DFT results

At the r2SCAN molecular dynamics level, one impact of a neutral 50 eV Ar atom on fluorinated m-HfO₂(1̄11) (18.3 F/nm²) (incident along the normal, aimed at a point 0.1 Å from the middle of the widest gap between the top atoms, on a line that passes 1.73 Å from F 1.0 Å above the top and 1.85 Å from F 0.3 Å above the top, slab at 0 K, depths below the host's highest atom, negative above it) (remark: one trajectory, not a mean) shows a projectile depth after 25.2 fs of -0.78 Å, a projectile depth after 31.8 fs of -1.12 Å, a projectile depth after 38.7 fs of -1.58 Å, a projectile depth after 46.1 fs of -2.13 Å, a projectile depth after 61.5 fs of -3.32 Å and a projectile depth after 69.3 fs of -3.93 Å.